Simulation summary

Q: What does PBE give for the (0 1 0) face of orthorhombic YScInN3 (space group Imm2) (9.5 Å film)?
A: The E_vac − E_CBM is 2.61 eV.

Q: What does PBEsol give for the (0 0 1) face of cubic ZrGe (space group Fm-3m) (21.6 Å film)?
A: The average nearest-neighbor distance ⟨dNN⟩ is 2.680 Å, the film thickness t from the outermost nuclear positions is 19.30 Å and the separation of the closest pair of atoms is 2.620 Å.

Q: What does LDA give for a 2D sheet of SnScSbTe4 (remark: doubtful)?
A: The E_vac − E_CBM is 3.99 eV.

Q: What does WC give for neutral H at an interstitial site in trigonal InGaN2 (space group P3m1) (36-atom cell, from the pure elements) (remark: doubtful: it includes the strain energy of another functional's geometry)?
A: The E_form is 0.93 eV.

In experiments on Si (Fd-3m), the band gap is 1.1 eV (crystalline).
Task: estimate the HSE06 result for diamond cubic Si (space group Fd-3m).
Answer: calculated band gap 1.16 eV

Q: What does rev-vdW-DF2 give for a 2D sheet of rhombohedral GeBi2Te4 (space group R-3m) (2 layers)?
A: The average nearest-neighbor distance ⟨dNN⟩ is 3.042 Å, the vertical height h between the lowest and highest atoms is 24.88 Å and the mean interlayer spacing ⟨d⟩ is 13.85 Å.

Q: What does PBE give for a neutral W vacancy in WMo3N4 (space group P-3m1) (32-atom cell)?
A: The mean outward displacement of first-shell atoms from the defect site is 0.003 Å and the maximum atomic displacement in the host lattice is 0.107 Å.

Task: estimate the PET-OMat-S (machine-learned potential) result for orthorhombic Ta2GeSi3 (space group Amm2).
Answer: atomic volume 15.2 Å^3/atom